Calculated properties

At the level of a mean-field microkinetic model on RPBE//rev-vdW-DF2 (worse than guessing on published processes), thermal ALD of tungsten on W(110) with WO₂Cl₂ as the precursor, followed by NH₃ and then H₂ (doses: 10 Pa for 2 s then 100 Pa for 10 s then 100 Pa for 10 s, with 5 s purges) (remark: this model missed its lab check; saturation is unsure, as dense layers rebuild the surface; no growth of W; that may be false, as this functional puts deposition too far uphill) shows a net W growth per cycle (100 °C) of 0.00 atoms/nm², a net W growth per cycle (200 °C) of 0.00 atoms/nm², a net W growth per cycle (300 °C) of 0.00 atoms/nm² and a net W growth per cycle (400 °C) of 0.00 atoms/nm².